First-principles data

Q: What does HISS give for the (100) surface of Fr2HgF2Cl2 in I4/mmm (12.4 Å film)?
A: The calculated smallest valence-to-conduction band gap at the same k-point is 4.562 eV.

Q: What does DFT-HSE06 give for a ruthenium-for-silicon substitution (RuSi) in pyrite-type SiN2 (12.5% Ru substitution)?
A: The calculated widest DOS gap near the Fermi level EF is 3.009 eV, the calculated HOMO-LUMO energy gap ΔEHL is 1.458 eV, the M_tot per cell is 2 μ_B and the highest spin magnetic moment among all atomic sites is 1.592 μ_B.

Q: What does DFT-HSE06 give for the (11-20) surface of KBiSeTe in R3m (8.7 Å film)?
A: The calculated smallest valence-to-conduction band gap at the same k-point is 2.268 eV.

Q: What does r²SCAN+rVV10 give for Fe substituting for Mo (12-fold site) in Mo3Al8 in C2/m (1 in 9)?
A: The average DOS within approximately ±0.4 eV of the Fermi level is 0.187 states/eV per atom, the spin polarization near the Fermi level is 7.67 %, the M_tot per cell is 1.987 μ_B and the highest spin magnetic moment among all atomic sites is 2.213 μ_B.

Task: estimate the r²SCAN+rVV10 result for neutral carbon in an interstitial position (C_i) in Fe3Co4 in I4/mmm (cell size N_atoms = 35).
Answer: average DOS within approximately ±0.4 eV of the Fermi level 0.445 states/eV per atom, spin polarization near the Fermi level -36.02 %, M_tot per cell 78.16 μ_B and highest spin magnetic moment among all atomic sites 3.060 μ_B

Task: estimate the DFT-PBEsol result for a scandium-for-titanium substitution (ScTi) in TiNb2Pt in P42/mmc (1 of 8 replaced).
Answer: average DOS within approximately ±0.4 eV of the Fermi level 0.867 states/eV per atom

Q: What does DFT-r2SCAN give for Pd substituting for Co in CoPt6In in Pmmm (1 in 4)?
A: The substitution energy E_sub is 0.54 eV.

Q: What does DFT-r2SCAN give for a (11-20)-oriented surface of Ca2BiSb in R3m (4.9 Å thick film)?
A: The ionization energy is 3.96 eV.

Q: What does r²SCAN+SOC give for Ba5Ca in P4/mmm (remark: doubtful: it includes the strain energy of another functional's geometry)?
A: The ΔEf is 0.02 eV per atom.

Task: estimate the r²SCAN+SOC result for a (101)-oriented surface of Ba5Mg4In4 in C2/m (4.7 Å thick film).
Answer: WF 2.20 eV

Q: What does DFT-r2SCAN give for a (10-10) film of YRhZn (about 12 Å thick (on the ordered crystal's own axes), with Ir for the outermost Rh)?
A: The WF is 3.04 eV.

Task: estimate the PET-OMat-S (machine-learned potential) result for an arsenic-for-selenium substitution (AsSe) (next to 1 Cd and 3 Mg) in MgCdZnSe3 in P3m1 (1 of 12 replaced).
Answer: substitution energy E_sub 2.38 eV